Computed values

[rev-vdW-DF2] reaction of adsorbed HCOOH with adsorbed F to give adsorbed HCOO and adsorbed HF on Ir(211) pre-covered with 12.8 F atoms per nm², cell cross-section 1.09 nm^2 (remark: the layer rearranges into a higher form than its reference, and a lower one may exist): O-H bond length in the transition state (breaking bond) = 2.06 Å, forming H-F bond distance at the TS = 0.97 Å, magnitude of the TS imaginary frequency with the slab atoms held fixed = 375 1/cm, net QTAIM charge on the adsorbate in the transition state = -0.27 e, ZPE difference between transition state and initial state = -0.08 eV
[transition-state theory on r2SCAN+rVV10] Si3N4 (amorphous, surface F: 4.3 nm⁻², surface NH: 4.3 nm⁻²), etch step (*N)2(*NH)SiF + HF(g) + H2O(g) → (*N)(*NH)SiF2 + *NH + H2O(g) (HF breaking the Si-N back bond (to *N), with H2O as the proton's relay), cleavage of the 1.80 Å bond of the Si initially coordinated by F at 1.59 Å and N at 1.69, 1.80 and 1.84 Å, cell area 1.16 nm² (remark: this method missed its lab check on barriers; a lower path may exist; its edge-sharing tetrahedra may be unusually reactive; one patch of a glass that a learned potential made; one site of one small amorphous model; the surface is metastable, as it has a lower form): log10 of the forward rate constant (s⁻¹) at 25 °C, starting from the adsorbed reactant = -7.0, log10 of the forward rate constant (s⁻¹) at 250 °C, starting from the adsorbed reactant = 0.9, log10 of the forward rate constant (s⁻¹) at 600 °C, starting from the adsorbed reactant = 5.0
[rev-vdW-DF2] the reaction RhCl(CO)2* → Rh(CO)2* + Cl* on Al/Rh-terminated RhAl(110) precovered with 11.9 H per nm², 1.01 nm² cell (remark: this method missed its lab check on clean surfaces' barriers; the barrier may be too high, as the path starts above the reactants' lowest state; the saddle has no imaginary mode on a rigid slab): forward activation barrier from the adsorbed reactant = 0.63 eV, transition-state energy relative to the gas-phase reactant = -2.37 eV
[PBEsol] zinc blende SiC, Ga atom occupying a C lattice site, +1 charge state with 2 unpaired e⁻ (remark: rough, as its electronic state depends on the k-points; sensitive to a small gap between the defect's levels): longitudinal force constant Φ_L(Ga–Si) for the 4 Si atoms nearest to Ga = 11.7 eV/Å²
[r2SCAN on r2SCAN+rVV10 geometries] pristine hexagonal La2O3(0001), surface O atom (bonded to O and 3 La; 2.3 Å below the adsorbate-free surface's top heavy atom; one of 2 alike) beside reacted H2O2 (split into 2 × OH (on La)), 0.83 nm⁻² coverage (remark: other products may be lower; a little less sure, as it converged slowly): Bader charge on O in the core-hole state, including the charge of the hole = -0.44 e
[PBE0-D3(BJ)//ωB97X-D3(BJ)] post-reaction complex for the gas-phase ligand metathesis Rh(C2H5)2Cl + Zn(C2H5)2 → Rh(C2H5)3 + Zn(C2H5)Cl, spin multiplicity 1 (remark: not checked against measurements): ΔH_298 with respect to the isolated reactants = -142.2 kJ/mol
[binary-encounter-Bethe (BEB) theory on G0W0 levels//ωB97X-D3(BJ)] gaseous SiEt(OMe)2, name: ethyldimethoxosilicon (remark: this method missed its lab check): peak value of the total electron ionisation cross-section Q_ion = 18.9 Å²
[optB88-vdW] WS2 in P6_3/mmc, 2H polytype, pure shear stress on the (0001) plane in the [1-100] direction: shear component of the Cauchy stress at an imposed shear strain of 1.4% = 0.19 GPa, shear component of the Cauchy stress at an imposed shear strain of 2.4% = 0.32 GPa, shear component of the Cauchy stress at an imposed shear strain of 3% = 0.36 GPa, shear component of the Cauchy stress at an imposed shear strain of 3.5% = 0.42 GPa, shear component of the Cauchy stress at an imposed shear strain of 4.4% = 0.46 GPa, shear component of the Cauchy stress at an imposed shear strain of 5.2% = 0.49 GPa
[RPBE//rev-vdW-DF2] reaction Ru(C6H6)(chd)* → Ru(C6H6)* + chd* on Ru(10-15) precovered with 5.9 CO per nm², 1.69 nm² cell, chd: 1,3-cyclohexadiene (remark: the barrier may be too high, as the path starts above the reactants' lowest state; DFT didn't follow the whole path; it binds differently on the clean surface): TS energy shift, covered minus clean surface, gas-referenced = 2.93 eV
[rev-vdW-DF2//r2SCAN+rVV10] reconstructed α-cristobalite SiO2(101) bearing NH2, after substitution of 0.6 NH2/nm² by F, reaction NH2(surface) + HF(g) → F(surface) + NH3(g), 1.63 nm^2 surface supercell (remark: not checked against measurements; the surface is metastable, as it has a lower form): avg. reaction energy, zero to current coverage = -0.73 eV
[r2SCAN] In-Zn-O in the amorphous phase (In:Zn at. ratio 1:5), Zn atom (neighbours O at 1.94, 1.95, 1.98 and 2.08 Å; nearest metal Zn at 2.69 Å), defect-free, melt-quenched sample 3 (remark: not checked against measurements; a learned potential made the glass): initial-state Zn 1s core-level binding energy shift relative to the Zn average in the defect-free film = 0.12 eV
[LAK on r2SCAN geometries] amorphous InGaZnO4 (cooled at 270 K/ps), O atom (bonded to 3 In and 1 Ga; 3.03 Å from the defect) at an O vacancy with one H 4.0 Å away (charge -1; as H on metal; the missing O was bonded to 2 In and 1 Ga; the metals nearest to the vacant site are Zn at 1.7 Å, In at 2.0 Å, In at 2.5 Å, Zn at 3.0 Å and Ga at 3.5 Å) (remark: such values missed their lab check; a learned potential made the glass; it may ionize in a larger cell; metals trap two of the electrons, and in HSE06 such forms are almost never as stable as charge +1): ¹⁷O quadrupole coupling constant (C_Q) = -2.31 MHz
[rev-vdW-DF2] CH3 loss from Al(acac)(CH3)2* giving Al(acac)(CH3)* + CH3* on Cu(111), acac: acetylacetonate (remark: this method missed its lab check): forward activation barrier from the adsorbed reactant = 0.65 eV, transition-state energy relative to the gas-phase reactant = -0.07 eV
[RPBE on rescaled r2SCAN geometries] Nb4N3 in I4/mmm, bound H–vacancy pair, with the vacancy on the N site,, minimum-energy V_N site, H neighbors: 6 Nb (remark: not checked against measurements; a site further from the vacancy may bind it more): interstitial H–vacancy binding energy without zero-point correction (positive = attractive) = -0.12 eV, energy released when the vacancy captures an interstitial H atom (positive if exothermic, with r²SCAN zero-point correction) = -0.15 eV
[DD-PBE0 on HSE06 geometries] theta-Al2O3, vacancy-Hf pair (V_Al–Hf_Al), charge 0, spin 1, on the Al site with 4 O at a mean 1.77 Å and the Al site with 4 O at a mean 1.77 Å, about Cs symmetry, nucleus: O with 3 Al at 1.76 to 1.88 Å, 2.67 Å from the atom with the most spin, mean of 2 alike (remark: the ground state is unsure): isotropic ¹⁷O hyperfine constant A_iso = -1.03 MHz, ¹⁷O anisotropic hfi parameter (A∥ − a)/2 = -1.83 MHz, ¹⁷O quadrupolar coupling constant C_Q = 2.81 MHz, local spin population from Voronoi analysis = 0.017 electrons
[rev-vdW-DF2] CH3I on ZrSi2(021) (axes c < a < b), Si termination (remark: this method missed its lab check on binding energies): harmonic ΔG_ads at 200 °C, 10 Pa = 0.40 eV, harmonic ΔG_ads at 300 °C, 10 Pa = 0.62 eV, harmonic ΔG_ads at 400 °C, 10 Pa = 0.84 eV